Calculated properties

OH-terminated amorphous Ta2O5 (4.7 OH nm⁻²), C atom (in C8H26HfN4; bonded to 3 H and N; C-N 1.46 Å) of reacted Hf(NMe2)4 (turned into C8H26HfN4 (with H2 from the slab, on O)), surface coverage 0.79 nm⁻² by r2SCAN ΔSCF on r2SCAN+rVV10 geometries (remark: its lab check passed, but had no case like this; one small patch, and a learned potential made the glass; the surface is metastable, as it has a lower form; other products may be lower) -> C 1s core ionization energy (relative to the vacuum level of the surface with no adsorbate, calibrated using one experimental peak) 289.81 eV